DFT results

rhombohedral KBa$_{3}$NbO$_{6}$ (R$\bar{3}$c, no. 167) | r2SCAN meta-GGA | mean Bader charge (K) 0.79 e | mean Bader charge (Ba) 1.55 e | mean Bader charge (Nb) 2.77 e | mean Bader charge (O) -1.37 e
tetragonal MgPd$_{5}$Bi (P4/mmm, no. 123) | r2SCAN meta-GGA (remark: metallic, and in good metals electrons carry most of the heat) | bulk over shear modulus 2.95 | longitudinal sound speed 4.24 km/s | transverse sound speed 2.05 km/s | mean sound speed 2.31 km/s | Debye temperature 265 K | minimum lattice thermal conductivity 0.69 W/(m K)